optB86b-vdW gives Be₂Br₆Pd (space group P2₁/c) a heat of formation of -0.76 eV/atom. r2SCAN predicts that HfTaN3 (space group Pnma) has a heat of formation of -1.47 eV/atom. revTPSS gives CuGaNiSc (space group F4̄3m) a heat of formation of -0.48 eV/atom. r2SCAN+U predicts that Fe₂MgMo₂NiO₈ (space group C2/m) has a heat of formation of -1.92 eV/atom. r2SCAN+rVV10 predicts that IrSbScTe₅ (space group C2/m) has a heat of formation of -0.58 eV/atom. r2SCAN+U predicts that ordered La₂W₁.₅Mo₀.₅O₇ (space group C2/m) has a heat of formation of -2.93 eV/atom. PBEsol gives ordered PrMn₂Ge₀.₂₅Si₀.₇₅C (space group Pm) a heat of formation of -0.37 eV/atom. r2SCAN predicts that Mn₂O₇Ti (space group C222₁) has a heat of formation of -1.89 eV/atom. r2SCAN predicts that SrRu2O4 (space group P21/m) has a heat of formation of -1.61 eV/atom. r2SCAN+rVV10 gives BiHfInSe (space group P3m1) a heat of formation of -0.49 eV/atom. r2SCAN gives Au₂O₅PtZr (space group P1̄) a heat of formation of -1.34 eV/atom. r2SCAN predicts that Al3O5 (space group P-1) has a heat of formation of -3.06 eV/atom. r2SCAN gives As₂CrVZr₂ (space group Pmc2₁) a heat of formation of -0.87 eV/atom. r2SCAN+rVV10 gives Se₃Sn (space group P2) a heat of formation of -0.31 eV/atom. r2SCAN gives Ba2MnAlN3 (space group P21) a heat of formation of -0.84 eV/atom. r2SCAN+rVV10 predicts that AsMgSeY (space group Pmmn) has a heat of formation of -1.59 eV/atom. r2SCAN+U gives CrF₇Mo (space group P1̄) a heat of formation of -2.84 eV/atom. r2SCAN gives AlV₂ (space group I4/mmm) a heat of formation of -0.23 eV/atom. r2SCAN predicts that chalcopyrite N₂NaP has a heat of formation of -0.80 eV/atom. r2SCAN+rVV10 predicts that At₃O₄P (space group P4/n) has a heat of formation of -1.12 eV/atom. r2SCAN+U predicts that BaInNiO₄ (space group P2₁) has a heat of formation of -1.74 eV/atom. r2SCAN gives In₆O₁₀ (space group P2₁/c) a heat of formation of -1.64 eV/atom. r2SCAN+rVV10 predicts that BeSe₃Zn₂ (space group P3₁) has a heat of formation of -0.85 eV/atom. r2SCAN gives NdO₆RbTa₂ (space group Pm) a heat of formation of -2.97 eV/atom. r2SCAN predicts that La₃PbRu (space group Pnma) has a heat of formation of -0.60 eV/atom. r2SCAN+rVV10 gives BiCrBPTe6 (space group P21) a heat of formation of -0.14 eV/atom. r2SCAN gives MnTi₃ (space group Fm3̄m) a heat of formation of -0.06 eV/atom. r2SCAN+U+rVV10 predicts that H₂Ni₁₀O₁₁ (space group P3̄m1) has a heat of formation of -1.21 eV/atom. r2SCAN predicts that Au₂Ti (space group I4/mmm) (spin polarisation off) has a heat of formation of -0.46 eV/atom. r2SCAN predicts that GeIrO4 (space group R-3m) has a heat of formation of -1.08 eV/atom. r2SCAN+U gives LiNbO3-type manganese metastannate a heat of formation of -1.97 eV/atom. r2SCAN gives ordered Sc₀.₇₅In₀.₂₅N (space group P4mm) a heat of formation of -1.61 eV/atom.